Simulation summary

CCCHCHO* → CHCHCC* + O* on Ir(100)
functional: rev-vdW-DF2
breaking C-O bond distance at the TS: 2.23 Å
ν‡ (magnitude of the imaginary frequency, fixed slab): 191 cm⁻¹
net adsorbate charge at the transition state from Bader analysis: -1.16 e
zero-point vibrational energy correction to the forward reaction barrier: -0.05 eV

the reaction HCOOH* → HCO* + OH* on Ru(10-15) precovered with 1.2 chd per nm², 1.69 nm² cell, chd: 1,3-cyclohexadiene
functional: rev-vdW-DF2
breaking C-O bond distance at the TS: 2.04 Å
ν‡ (magnitude of the imaginary frequency, fixed slab): 204 cm⁻¹
net adsorbate charge at the transition state from Bader analysis: -0.74 e
zero-point vibrational energy correction to the forward reaction barrier: -0.07 eV